First-principles data

SnS2, sheet, +3% biaxial strain in its plane / r²SCAN / electron affinity χ: 5.3 eV
Ga4TeSeS2, sheet / MS2 (remark: doubtful) / electron affinity χ: 3.8 eV